Simulation summary

compound	system	method	remark	effective formation energy for the stoichiometric composition of the bulk at 300 °C, relative to that bulk [eV]
Si vacancy on the Si termination of C40-phase NbSi2(10-12)	ideal bulk truncation, energetically most favorable termination	GGA-PBEsol	not checked against measurements; this ideal face wouldn't be stable in equilibrium	0.79